At the G0W0@ωB97X-D3(BJ)//ωB97X-D3(BJ) level, gaseous HC3N (name: cyanoacetylene) (remark: not checked against measurements) shows a binding energy of occupied level 5, counted from the highest, with levels of like energy grouped of 22.1 eV, a binding energy of occupied level 6, counted from the highest, with levels of like energy grouped of 26.0 eV and a binding energy of occupied level 7, counted from the highest, with levels of like energy grouped of 29.3 eV.
According to PBE0-D3(BJ)/SMD//B3LYP-D4, SiF3-SiF3 as a silicon cluster model, Si-Si bond oxidized by H2O2(aq) (3 more waters included explicitly, 1 mol dm⁻³ etchant, oxidation proceeds stepwise) (remark: this method missed its lab check) has a ΔGRC relative to isolated reactants (T = 25 °C) of 11.0 kJ mol⁻¹, a relative free energy ΔG of the adduct IM1 at 25 °C (separated reactants taken as zero) of 10.8 kJ mol⁻¹, a relative Gibbs energy of the adduct INT2 (25 °C, separated reactants as zero) of -16.9 kJ mol⁻¹, a Gibbs free energy change at 25 °C from the isolated reactants to the third transition state (transfer of hydrogen) of -6.3 kJ mol⁻¹, a G_rel of the 3rd intermediate (adduct, T = 25 °C, zero at isolated reactants) of -15.0 kJ mol⁻¹ and a G(INT4, adduct) − G(separated reactants) at 25 °C of 0.9 kJ mol⁻¹.
According to RPBE, Na at the Σ9 symmetric tilt boundary with GB plane (114) and tilt axis [1-10] in bcc Mo (A = 0.84 nm² per solute) (remark: only its sign in r2SCAN was checked against measurements) has a Rice-Wang strengthening energy per solute atom (positive = strengthening, negative = embrittling), solute in its most stable site on either fracture surface of -2.38 eV.
At the RPBE level, the Mo_Al substitutional defect at the (112) symmetric [1-10]-tilt grain boundary in θ-CuAl2 (A = 0.83 nm² per solute) (remark: not checked against measurements; the fracture surfaces are metastable) shows a Δ(2γ_int) per solute atom in the Rice-Wang model, solute in the as-cleaved position (negative = embrittling) of 1.30 eV.
According to HSE06 on r2SCAN geometries, an O atom (bonded to 2 In and 1 Zn at 1.97 to 2.13 Å) in amorphous phase of In-Ga-Zn-O with 2:1:3 cation stoichiometry (defect-free quenched configuration #6) (remark: such values missed their lab check; a learned potential made the glass) has a ¹⁷O quadrupole coupling constant (C_Q) of 5.98 MHz.
At the hybrid DFT (HSE06) level, a Pd–H defect pair (Pd_Si–H_i) in c-Si (lowest-energy configuration for each charge state) (remark: it may have changed its form) shows a charge transition level ε(+1/0) relative to the VBM at -2% biaxial strain in the (001) plane, most favorable defect orientation of 0.354 eV and a charge transition level ε(+1/0) relative to the VBM at +2% biaxial strain in the (001) plane, most favorable defect orientation of 0.218 eV.
At the r2SCAN ΔSCF on r2SCAN+rVV10 geometries level, a surface Al atom (bonded to 3 N, and to Cl of the adsorbate; 1.8 Å below the adsorbate-free surface's top heavy atom; one of 2 alike) beside intact adsorbed BCl3 on AlN(0001), with three F for every four top Al atoms (coverage 1.00 per nm²) (remark: its lab check passed, but had no case like this; the slab has an unscreened polarization field; the slab's own field lowers the top's lines by roughly 0.55 eV against the substrate's; its calibration, in a metal, may not carry over; a bond of the surface opens) shows an Al 2p3/2 core ionization energy (relative to the vacuum level of the surface with no adsorbate, calibrated using one experimental peak) of 80.33 eV.
At the HISS level, near-interface N vacancy in Si3N4/Si(111) (in a-Si3N4 5.4 Å from interface 1, at a site bound to 3 Si, Fermi energy at the Si valence-band edge, against the isolated N2 molecule) (remark: one site in one model; not checked against measurements) shows a formation energy of the defect with charge q = +1 of 2.91 eV and a formation energy of the defect with charge q = 0 of 4.37 eV.
According to DD-PBE0 on HSE06 geometries, Y on Hf's site next to Zr on Hf's site in HfO2 (space group Pca21) (charge +1, spin 1, about C1 symmetry, nucleus: Hf with 7 O at 2.02 to 2.18 Å, 2.18 Å from the atom with the most spin) (remark: the electron may be partly the host's own) has a net unpaired spin inside the atomic Voronoi polyhedron of -0.023 electrons.
At the DFT (r2SCAN) level, an O atom (bonded to 4 In at 2.10 to 2.29 Å) in a-InGaO (In:Ga = 1:2) (defect-free quenched configuration #5) (remark: such values missed their lab check; a learned potential made the glass) shows a ¹⁷O quadrupole coupling constant (C_Q) of -3.09 MHz and an EFG asymmetry parameter η of 0.35.
At the DFT-PBEsol level, perovskite BaTiO3 with 1 La for Ba and 1 N for O in 8 formula units (lowest arrangement found, stress-free, space group Cm, pseudocubic axes a ≤ b ≤ c, single domain at 0 K and fixed strain) (remark: the same calculation in r2SCAN+rVV10 missed its lab check; the cell is polar, so this may be a frozen ferroelectric's response) shows a Tr(ε_static)/3 of 99.7, a static dielectric constant along a of 123, a static dielectric constant along b of 123 and a static dielectric tensor component εcc of 52.3.
At the LAK on r2SCAN geometries level, a Zn atom (neighbours O at 1.94, 1.97 and 2.06 Å; H at 1.85 Å; nearest metal In at 2.97 Å; 1.85 Å from the defect) at an O vacancy holding one H (charge -1; as H on metal; the missing O was bonded to 2 In and 2 Zn; nearest metals Zn at 1.7 Å, Zn at 2.0 Å, In at 2.1 Å, In at 2.1 Å and In at 3.1 Å) in amorphous In-Ga-Zn oxide (In:Ga:Zn = 1:1:2) (remark: such values missed their lab check; a learned potential made the glass; it may ionize in a larger cell; metals trap two of the electrons, and in HSE06 such forms are almost never as stable as charge +1) shows a ⁶⁷Zn quadrupolar coupling constant C_Q of -26.8 MHz and an EFG asymmetry parameter η of 0.67.
According to PW6B95-D3(BJ)//ωB97X-D3(BJ), the gas-phase protolysis Al(C2H5)2(NH2) + NH3 → Al(C2H5)(NH2)2 + C2H6 (remark: the same calculation in ωB97M-V missed its lab check on activation energies) has a Δ‡H at 298 K (singlet PES, referenced to separated reactants) of 32.1 kJ mol⁻¹.
At the DFT (r2SCAN) level, NbN (space group Fm-3m) (hydrostatic tensile loading) (remark: in r2SCAN the structure is unstable, or nearly so, even before it's strained) shows a strain energy at 0.8% mean linear strain of 6.1 meV atom⁻¹, a strain energy at 2% mean linear strain of 36.4 meV atom⁻¹, a strain energy at 4% mean linear strain of 136.4 meV atom⁻¹, a strain energy at 6% mean linear strain of 287.7 meV atom⁻¹, a strain energy at 8% mean linear strain of 480.0 meV atom⁻¹ and a strain energy at 10% mean linear strain of 704.5 meV atom⁻¹.
At the r2SCAN with a full core hole level, an O atom (neighbours Ga at 1.89 Å (which has 5 O), Ga at 1.90 Å (4 O), Zn at 2.02 Å (4 O), Zn at 2.09 Å (4 O); 3.89 Å from the defect) at an O vacancy (charge +2; the missing O was bonded to 2 Ga and 2 Zn; nearest metals Ga at 2.1 Å, Ga at 2.3 Å, Zn at 2.4 Å, Zn at 2.7 Å and Ga at 3.6 Å) in amorphous Ga-Zn oxide (Ga:Zn = 2:1) (remark: such values missed their lab check; a learned potential made the glass) shows an oxygen K-edge absorption threshold shift ΔE relative to the same atom in the absence of the defect of 0.67 eV and a defect-induced shift of the same atom's O K-edge absorption centroid of 0.12 eV.
At the DFT (r2SCAN) level, a V_O–F complex near the Al2O3/GaN(0001) interface (GaN(0001)/a-Al2O3, Ga face, interface 1, distance 2.7 Å into a-Al2O3) (remark: one site in one model; the carrier is trapped on other atoms nearby; not checked against measurements) shows a dissociation energy for release of a free F atom, defect charge q = +1 in both initial and final states of 6.49 eV.